{"formula": "low-density amorphous structure of InGaZnO4 at 5.24 grams per cubic centimetre", "case": "In atom (with a share of the trapped electrons; neighbours O at 2.06, 2.21, 2.23, 2.31 and 2.33 Å; nearest metal In at 2.74 Å; 2.71 Å from the defect) at interstitial H (charge -1; as a hydroxyl; nearest metals Zn at 2.6 Å, In at 2.7 Å, In at 2.7 Å, Ga at 3.0 Å and Ga at 3.3 Å)", "xc": "r2SCAN meta-GGA", "remark": "a learned potential made the glass; metals trap two of the electrons, and in HSE06 such forms are almost never as stable as charge +1; includes a lasting rearrangement of the glass", "ns(defect) − ns(no defect) within the same atom's sphere": 0.06}